{"formula": "Sr2GaTaO6", "sg": "I4/m", "case": "Na on Sr's site", "xc": "the study of a defect in DD-RSH-CAM (with r2SCAN's lattice and size correction)", "EC − ED (DD-RSH-CAM) [eV]": 5.51, "defect acceptor level above the VBM (DD-RSH-CAM) [eV]": 1.56, "min(ET − EV, EC − ET) for the deepest defect level in DD-RSH-CAM [eV]": 1.56}
{"formula": "Zn2GaSbN4", "sg": "No. 31", "case": "V(N) defect", "xc": "a hydrogen-like model (on r2SCAN's band mass)", "remark": "a hydrogen-like estimate", "EC − ED (DD-RSH-CAM) [eV]": 0.01, "energy distance from the anion vacancy's deepest charge transition level to the closer band edge with the DD-RSH-CAM hybrid functional [eV]": 0.01}
{"formula": "zinc aluminum selenide Zn2Al2Se5", "sg": "No. 4", "case": "As(Se) defect", "xc": "the study of a defect in DD-RSH-CAM (with r2SCAN's lattice and size correction)", "EC − ED (DD-RSH-CAM) [eV]": 2.78, "defect acceptor level above the VBM (DD-RSH-CAM) [eV]": 0.76, "min(ET − EV, EC − ET) for the deepest defect level in DD-RSH-CAM [eV]": 0.76}
{"formula": "Li4MgIn2SiTe4Se4", "sg": "P-42m", "case": "Se vacancy", "xc": "the study of a defect in DD-RSH-CAM (with r2SCAN+rVV10's lattice and size correction)", "EC − ED (DD-RSH-CAM) [eV]": 1.21, "energy distance from the anion vacancy's deepest charge transition level to the closer band edge with the DD-RSH-CAM hybrid functional [eV]": 0.87}
{"formula": "CuMgBeInTe4", "sg": "I-4", "case": "interstitial H", "xc": "the study of a defect in DD-RSH-CAM (with r2SCAN+rVV10's lattice and size correction)", "EC − ED (DD-RSH-CAM) [eV]": 1.37, "defect acceptor level above the VBM (DD-RSH-CAM) [eV]": 1.04, "min(ET − EV, EC − ET) for the deepest defect level in DD-RSH-CAM [eV]": 1.04, "DD-RSH-CAM formation energy of H_i⁺ at the VBM referenced to H2 gas [eV]": 1.00}
{"formula": "wurtzite BAs", "sg": "P63mc", "case": "interstitial H", "xc": "the study of a defect in DD-RSH-CAM (in r2SCAN+rVV10's lattice)", "EC − ED (DD-RSH-CAM) [eV]": 1.28, "defect acceptor level above the VBM (DD-RSH-CAM) [eV]": 0.71, "min(ET − EV, EC − ET) for the deepest defect level in DD-RSH-CAM [eV]": 0.71, "DD-RSH-CAM formation energy of H_i⁺ at the VBM referenced to H2 gas [eV]": 2.55}
{"formula": "Be2Sn3Se3S3Cl4", "sg": "No. 10", "case": "V(Se) defect", "xc": "the study of a defect in DD-RSH-CAM (with r2SCAN+rVV10's lattice and size correction)", "EC − ED (DD-RSH-CAM) [eV]": 0.96, "min(ET − EV, EC − ET) for the deepest defect level in DD-RSH-CAM [eV]": 0.97}
{"formula": "KErSi2O6", "sg": "C2/c", "case": "interstitial H", "xc": "the study of a defect in DD-RSH-CAM (with r2SCAN's lattice and size correction)", "remark": "4f levels left out", "EC − ED (DD-RSH-CAM) [eV]": 2.75, "defect acceptor level above the VBM (DD-RSH-CAM) [eV]": 6.37, "min(ET − EV, EC − ET) for the deepest defect level in DD-RSH-CAM [eV]": 2.75, "DD-RSH-CAM formation energy of H_i⁺ at the VBM referenced to H2 gas [eV]": -3.92}
{"formula": "sodium cadmium telluride Na2CdTe2", "sg": "No. 72", "case": "V(Te) defect", "xc": "the study of a defect in DD-RSH-CAM (with r2SCAN+rVV10's lattice and size correction)", "EC − ED (DD-RSH-CAM) [eV]": 1.66, "energy distance from the anion vacancy's deepest charge transition level to the closer band edge with the DD-RSH-CAM hybrid functional [eV]": 1.15}
{"formula": "RbLiBa2Hg2Se2S2F2", "sg": "No. 12", "case": "V(F) defect", "xc": "a hydrogen-like model (on r2SCAN+rVV10's band mass)", "remark": "a hydrogen-like estimate", "EC − ED (DD-RSH-CAM) [eV]": 0.02, "energy distance from the anion vacancy's deepest charge transition level to the closer band edge with the DD-RSH-CAM hybrid functional [eV]": 0.02}
{"formula": "(COS)(CO2)7", "sg": "No. 146", "case": "N(O) defect", "xc": "the study of a defect in DD-RSH-CAM (in r2SCAN+rVV10's lattice)", "EC − ED (DD-RSH-CAM) [eV]": 6.62, "defect acceptor level above the VBM (DD-RSH-CAM) [eV]": 4.80, "min(ET − EV, EC − ET) for the deepest defect level in DD-RSH-CAM [eV]": 4.80}
{"formula": "Sr3P2O", "sg": "No. 167", "case": "V(O) defect", "xc": "the study of a defect in DD-RSH-CAM (with r2SCAN's lattice and size correction)", "EC − ED (DD-RSH-CAM) [eV]": 0.94}